formula & symmetry & functional & remark & mixing enthalpy with respect to C2/m NbSnS$_4$ and C2/m NbTiS$_4$ [meV/atom] \\
\hline
Nb$_2$TiSnS$_8$ & P-1, no. 2 & PET-MAD-S 1.6 (machine-learned potential) & doubtful: it includes the strain energy of another functional's geometry & 18.45 \\